Computed values

Crystal	Space group	Method	Remark	Energy of formation [eV per atom]
Zr3STe5	P3m1	vdW-DF3-opt2	-	-1.04
MgAg3	Pmmm	optB88-vdW	doubtful: it includes the strain energy of another functional's geometry	-0.14
Cs2SrMg2S4	C2/m	DFT (LDA)	doubtful: it includes the strain energy of another functional's geometry	-1.64
ZnVNb2	P4/mmm	rSCAN	doubtful: it includes the strain energy of another functional's geometry	-0.03
Mg4S3O5	R3	DFT-PBEsol	-	-1.45
Ba4SnP	P4/mmm	DFT-PBEsol	-	-0.72
Al3Pt	Pm-3m	MACE-MPA-0 (machine-learned potential)	-	-0.48
RbHI2	I4/mcm	DFT-PBEsol	-	-0.94
MgGeSe3	R-3	DFT-HSE06	-	-0.56
Mg3Hf3Ir3InGa2	Imm2	PET-OMAD-S (machine-learned potential)	-	-0.46
RbCsTeSe	P3m1	RPA@r2SCAN	-	-1.11
Ti2ZnSb3	P-4m2	LAK	-	-0.24
chalcopyrite MgSiP2	I-42d	SCAN+rVV10	doubtful: it includes the strain energy of another functional's geometry	-0.52
Au2ZrHf	P4mm	RPA@r2SCAN	-	-0.54
CdGe2SiP4	Fmm2	DFT-r2SCAN	-	-0.05
BeSiB	F-43m	DFT-HSE06	-	0.43
PbFe3Si2	P-6m2	DFT (LDA)	doubtful: it includes the strain energy of another functional's geometry	0.10
Al3CuNiPt	P4mm	DFT-r2SCAN	-	-0.64
LaKF4	P4/mmm	DFT-PBEsol	-	-3.72
Al2In2P3Sb	Cm	DFT-HSE06	-	-0.42
ZrTiOSe	P-6m2	DFT-r2SCAN	-	-1.81
GaInNAs	Pm	MS0	doubtful: it includes the strain energy of another functional's geometry	0.07
Nb2TiSi2	P4/mbm	DFT-PBEsol	-	-0.83
ZrWO4	Pc	DFT-PBEsol	-	-2.57
Mo2WMn6Pt3	C2/m	DFT-r2SCAN	doubtful: it includes the strain energy of another functional's geometry	-0.07
SnGeS4	P21	rVV10	-	-0.35
V2ReCuAs2	Imma	optPBE-vdW	-	-0.11
MoW3N4	Pm	PET-MAD-S 1.6 (machine-learned potential)	-	-0.18
CdTlNaTe2	C2/m	DFT-r2SCAN	-	-0.67
Ag8TeSe3	P1	PET-OMAD-S+D3(BJ) (machine-learned potential)	doubtful: it relaxed to a cell whose proportions differ from the given one's by over 8%	-0.01
Ba3Mg3SbAs2H3	R3	WC	-	-0.82
AuAg2Y2Ca	I4mm	r2SCAN+D3(BJ)-ATM	-	-0.53